Q: What does transition-state theory on optB88-vdW//r²SCAN+rVV10 give for bis(ethylcyclopentadienyl)ruthenium adsorbed on a full inhibitor layer of butyl(dimethylamino)dimethylsilane (bound by SiMe2(nBu)(NMe2) + H* → SiC6H15* + C2H7N; 2.1 per nm²), less one molecule per cell, on a-SiO2 (4.1 OH/nm²) (A = 1.45 nm², P = 10 Pa) (remark: not checked against measurements; one patch of a glass that a learned potential made; the slab has a lower form; with estimated vibrations)?
A: The log10(θ) at adsorption-desorption equilibrium for the intact molecule, 250 °C, reactions ignored is -1.7.